Simulation summary

Mo-site-doped 2H-MoTe2 (P63/mmc) with an atomic ratio Tc/(Mo + Tc) of 4.17% (5.4×10²⁰ cm⁻³), bulk layered crystal, periodic array of neutral dopants, at the undoped r2SCAN+rVV10 lattice, site symmetry mm2 by r2SCAN+rVV10 (remark: not checked against measurements; another form is close in energy, and other methods may prefer it) => mean nearest-neighbor distance of Tc 2.690 Å, shortest nearest-neighbor distance of Tc 2.648 Å, longest nearest-neighbor distance of Tc 2.711 Å, displacement of Tc from the lattice site 0.19 Å, magnetic moment per dopant 1 μB, mean nearest-neighbor distance of the replaced atom in the undoped host 2.722 Å